[r2SCAN+rVV10//rev-vdW-DF2] the reaction CHCO* → CHC* + O* on Rh(111) (remark: not checked against measurements; the slab's lower magnetic state isn't used): ΔrE for separately adsorbed species = 0.03 eV